When Cu3Ba2NaAs3 (P-62m, no. 189) (wavelength: 1550, thickness: 10) is calculated with r2SCAN, from the optical spectrum, the plasma energy of the free electrons is 3.00 eV.